According to vdW-DF2, ZrSnS2Te2 in P-3m1 has a cell volume per atom of 30 Å³ per atom.
At the DFT-PBEsol level, orthorhombic Ni4RhFe in Amm2, orthorhombic ((001) biaxial strain, ε_∥ = +2%, ε_⊥ = 0) shows a calculated E_gap of 0.0 eV.
At the MS1 level, monoclinic Pt2SnHfTe8 in C2/m, monoclinic (remark: doubtful: it includes the strain energy of another functional's geometry) shows a formation enthalpy of -0.5 eV/atom.
At the DFT-r2SCAN level, monoclinic SnAgFrCl2F4 in C2, monoclinic (biaxial ε_∥ = +1.6%, (001) plane) shows a cell volume per atom of 26 Å³ per atom.